silica (space group P1), neutral point defect H_i, 24-site supercell by PBE+D3(BJ) => net μ_spin per cell 1 μB, largest single-site spin moment (m_max) 0.974 μB
Ga3AlO6 (space group Cm), Sn substituting for Ga (site 3 of 3), 1 in 9 by PBEsol (remark: doubtful) => net μ_spin per cell 0.211 μB, largest single-site spin moment (m_max) 0.025 μB
Al2SeS, Cd substituting for Al (next to 1 Al and 3 S) in a sheet, 7.14% Cd by LDA => net μ_spin per cell 1 μB, largest single-site spin moment (m_max) 0.240 μB
SnGe3 (space group P63mc), P substituting for Ge (next to 3 Ge and 1 Sn), 1 in 24 by PBEsol (remark: doubtful) => net μ_spin per cell 0.443 μB, largest single-site spin moment (m_max) 0.050 μB
In2Ga3PAs4 (space group Cm), neutral point defect As_In (next to 1 As and 3 P), 30-site supercell by HSE06 (remark: doubtful) => net μ_spin per cell 0.005 μB
nickel (space group Fm-3m), point defect In_Ni, 6.25% In substitution by LDA (remark: doubtful) => net μ_spin per cell 7.425 μB
Ga2Al2GeO8 (space group C2/m), point defect N_O (next to 1 Ga and 2 Ge), 1 of 16 replaced by PBEsol => net μ_spin per cell 1 μB, largest single-site spin moment (m_max) 0.577 μB
cubic perovskite lithium barium fluoride, neutral point defect V_Ba, 40-site supercell by AM05 => net μ_spin per cell 2 μB, largest single-site spin moment (m_max) 0.092 μB
magnesium metasilicate (space group P-1), point defect Cu_Mg, 1 of 6 replaced by PBE => net μ_spin per cell 1 μB, largest single-site spin moment (m_max) 0.640 μB
trigonal strontium digermanide, neutral point defect N_i, 27-site supercell by PBE+D3(BJ) (remark: doubtful) => net μ_spin per cell 0.268 μB, largest single-site spin moment (m_max) 0.068 μB
Na2H6SeSO10 (space group P1), Hg substituting for Na (site 1 of 2), 1 in 4 by PBEsol => net μ_spin per cell 1 μB, largest single-site spin moment (m_max) 0.242 μB
MnN2O6 (space group Pa-3), point defect Fe_Mn, 1 of 4 replaced by PBEsol => net μ_spin per cell 19 μB, largest single-site spin moment (m_max) 4.481 μB
SnSSe (space group P2/m), P substituting for Se, 1 in 8 by PBE+D3(BJ) (remark: doubtful: the moment doesn't fit the electron count, so bands are partly filled on this k-mesh) => net μ_spin per cell 0.541 μB, largest single-site spin moment (m_max) 0.127 μB
barium zirconate (space group I4/mcm), point defect La_Zr, 1 of 6 replaced by PBEsol => net μ_spin per cell 0.956 μB, largest single-site spin moment (m_max) 0.165 μB
spinel cadmium gallate (space group Fd-3m), neutral point defect V_Cd, 28-site supercell by LDA => net μ_spin per cell 2 μB, largest single-site spin moment (m_max) 0.503 μB
tungsten sulfoselenide (space group P-6m2), neutral point defect V_W (next to 3 S and 3 Se), 36-site supercell by PBE+D3(BJ) (remark: doubtful) => net μ_spin per cell 0.238 μB, largest single-site spin moment (m_max) 0.047 μB
MgZrTiO5 (space group Amm2), N substituting for O (next to 2 Mg and 2 Ti), 10% N by LDA => net μ_spin per cell 1 μB, largest single-site spin moment (m_max) 0.257 μB
ordered Hf0.5Ti0.5O2 (space group I-4m2), point defect Ga_Ti, (001)-oriented, in-plane biaxial strain of -1.6%, 1 of 5 sites doped by PBEsol => net μ_spin per cell 1 μB, largest single-site spin moment (m_max) 0.083 μB
MgH4ZnO4, neutral point defect V_H (site 1 of 2) in a sheet, 20-site supercell by LDA => net μ_spin per cell 1 μB, largest single-site spin moment (m_max) 0.585 μB
Pb2AlNbO6 (space group P4/mmm), neutral point defect V_O (next to 2 Al), 30-site supercell by PBE (remark: doubtful) => net μ_spin per cell 0.372 μB, largest single-site spin moment (m_max) 0.018 μB
LaY3O6 (space group P3m1), point defect Ca_Y (site 1 of 3), 1 of 12 replaced by PBEsol (remark: doubtful: the moment doesn't fit the electron count, so bands are partly filled on this k-mesh) => net μ_spin per cell 0.890 μB, largest single-site spin moment (m_max) 0.114 μB
hexagonal LiO (space group P63/mmc), N substituting for O, 1 in 16 by PBE => net μ_spin per cell 1.001 μB, largest single-site spin moment (m_max) 0.427 μB
zinc blende Si0.5Ge0.5 (space group F-43m), point defect Mn_Si, 1 of 16 replaced by r²SCAN+rVV10 => net μ_spin per cell 3 μB, largest single-site spin moment (m_max) 3.704 μB
PbCdTe2, neutral point defect Te_Cd in a sheet, 36-site supercell by r2SCAN (remark: doubtful: the moment doesn't fit the electron count, so bands are partly filled on this k-mesh) => net μ_spin per cell 1 μB, largest single-site spin moment (m_max) 0.142 μB
zinc ferrite (space group I41/amd), neutral point defect V_O, 28-site supercell by PBE0 (remark: doubtful: the moment doesn't fit the electron count, so bands are partly filled on this k-mesh) => net μ_spin per cell 1 μB, largest single-site spin moment (m_max) 4.170 μB
YGaAl4N6 (space group Cm), neutral point defect N_i, 36-site supercell by r2SCAN => net μ_spin per cell 1 μB, largest single-site spin moment (m_max) 0.425 μB
zircon-type hafnium silicate, neutral point defect V_Si, 36-site supercell by PW91 => net μ_spin per cell 4 μB, largest single-site spin moment (m_max) 0.803 μB
carbon dioxide (space group Ima2), point defect P_O (site 2 of 3), 12.5% P substitution by r2SCAN => net μ_spin per cell 1 μB, largest single-site spin moment (m_max) 0.365 μB
NiSnO2Cl2 (space group Pmm2), neutral point defect V_Ni, 24-site supercell by rev-vdW-DF2 (remark: doubtful: the moment doesn't fit the electron count, so bands are partly filled on this k-mesh) => net μ_spin per cell 3.333 μB, largest single-site spin moment (m_max) 1.449 μB
ordered Si1.5Ge1.5N4 (space group Pm), neutral point defect V_Si (site 2 of 3), 28-site supercell by PBEsol+D3(BJ) => net μ_spin per cell 3.998 μB, largest single-site spin moment (m_max) 0.339 μB
Ba2H3NO6 (space group P-62m), K substituting for Ba, 1 in 4 by r2SCAN => net μ_spin per cell 0.998 μB, largest single-site spin moment (m_max) 0.133 μB
ordered Cs0.25K0.75Br (space group Im-3m), point defect Se_Br, 6.25% Se substitution by PBEsol => net μ_spin per cell 0.999 μB, largest single-site spin moment (m_max) 0.477 μB